First-principles data

compound & symmetry & theory & result \\
\hline
cubic Mn₂TiGa & Fm3̄m, No. 225 & r2SCAN & highest magnetic moment on any atom 3.21 μB; magnetisation μ0M 0.98 T; Fermi-level spin polarization magnitude 26 % \\
rhombohedral CuSnF₃ & R3m, No. 160 & rev-vdW-DF2 & E_f -1.77 eV atom⁻¹ \\